Calculated properties

Task: estimate the r2SCAN with spin–orbit coupling result for electrons in Sr3Te2S in P-3m1.
Answer: thermopower S with 1e+18 carriers/cm³ at 300 K -489 μV K⁻¹, thermopower S with 1e+19 carriers/cm³ at 300 K -294 μV K⁻¹, thermopower S with 1e+20 carriers/cm³ at 300 K -120 μV K⁻¹ and thermopower S with 1e+21 carriers/cm³ at 300 K -30 μV K⁻¹

Task: estimate the HSE06 with spin–orbit coupling result for hole carriers in Cd2Sn2SbP3 in C2, no. 5.
Answer: thermopower S with 1e+18 carriers/cm³ at 300 K 415 μV K⁻¹, thermopower S with 1e+19 carriers/cm³ at 300 K 239 μV K⁻¹, thermopower S with 1e+20 carriers/cm³ at 300 K 110 μV K⁻¹ and thermopower S with 1e+21 carriers/cm³ at 300 K 44 μV K⁻¹